Simulation summary

| Compound | Symmetry | Method | Remark | Result |
|---|---|---|---|---|
| tetragonal KFe2As2 | I4/mmm, tetragonal | r2SCAN | - | max. atomic moment 2.94 μ_B; μ_0M_s 0.00 T |
| monoclinic Cu2Mg(PO4)2 | P2_1/c, monoclinic | HSE06 | - | max. atomic moment 0.76 μ_B; μ_0M_s 0.00 T; energy of the lowest non-ferromagnetic order relative to the ferromagnetic state -2 meV per magnetic atom |
| hexagonal Nb2Ni3Ga | P6_3/mmc, hexagonal | r2SCAN | - | max. atomic moment 0.55 μ_B; μ_0M_s 0.38 T; modulus of the electron spin polarization P(E_F) 42 %; energy of the lowest non-ferromagnetic order relative to the ferromagnetic state 14 meV per magnetic atom |
| monoclinic Ag2HfF7 | C2/c, monoclinic | r2SCAN | the magnetic order is undecided | max. atomic moment 0.32 μ_B; μ_0M_s 0.10 T; energy of the lowest non-ferromagnetic order relative to the ferromagnetic state 0.0 meV per magnetic atom |
| orthorhombic MnCoB3 | Cmcm, orthorhombic | r2SCAN | - | max. atomic moment 2.59 μ_B; μ_0M_s 0.00 T; modulus of the electron spin polarization P(E_F) 0.00 %; energy of the lowest non-ferromagnetic order relative to the ferromagnetic state -94 meV per magnetic atom |
| tetragonal HfAu | P4/mmm, tetragonal | r2SCAN | - | max. atomic moment 0.25 μ_B; μ_0M_s 0.00 T; modulus of the electron spin polarization P(E_F) 0.00 %; energy of the lowest non-ferromagnetic order relative to the ferromagnetic state -8 meV per magnetic atom |
| orthorhombic YZrGa3 | Immm, orthorhombic | r2SCAN | the magnetic order is undecided | max. atomic moment 0.08 μ_B; μ_0M_s 0.02 T; modulus of the electron spin polarization P(E_F) 5 %; energy of the lowest non-ferromagnetic order relative to the ferromagnetic state 4 meV per magnetic atom |
| tetragonal Sr2CoScAsO3 | P4/nmm, tetragonal | r2SCAN | the magnetic order is undecided | max. atomic moment 0.64 μ_B; μ_0M_s 0.05 T; modulus of the electron spin polarization P(E_F) 35 %; energy of the lowest non-ferromagnetic order relative to the ferromagnetic state 0.0 meV per magnetic atom |
| monoclinic MnVO4 | C2/c, monoclinic | r2SCAN+U | - | max. atomic moment 3.33 μ_B; μ_0M_s 0.00 T; energy of the lowest non-ferromagnetic order relative to the ferromagnetic state -2 meV per magnetic atom |
| monoclinic SrCa3Cu | P2_1/m, monoclinic | r2SCAN | - | max. atomic moment 0.06 μ_B; μ_0M_s 0.00 T; modulus of the electron spin polarization P(E_F) 0.00 % |
| perovskite GdVO3 | - | r2SCAN+U | - | max. atomic moment 6.84 μ_B; μ_0M_s 1.01 T; energy of the lowest non-ferromagnetic order relative to the ferromagnetic state -17 meV per magnetic atom |
| tetragonal Fe4Ni5 | I4/mmm, tetragonal | r2SCAN | - | max. atomic moment 3.04 μ_B; μ_0M_s 1.80 T; modulus of the electron spin polarization P(E_F) 69 %; energy of the lowest non-ferromagnetic order relative to the ferromagnetic state 73 meV per magnetic atom |